With DFT-r2SCAN, we obtain for SrCaPd (Pnma) a position of the reflectivity dip of 450 nm and a minimum reflectance of the dip of 36 %.